First-principles data

wurtzite GaN (P63mc), Ca on Ga's site, charge 0, spin 1/2, about Cs symmetry, nucleus: Ga with 4 N at 1.94 to 1.96 Å, 3.4 Å from the atom with the most spin, mean of 2 alike | DD-PBE0 on HSE06 geometries (remark: the sign means little, as η is near 1) | ⁶⁹Ga quadrupole coupling constant -5.18 MHz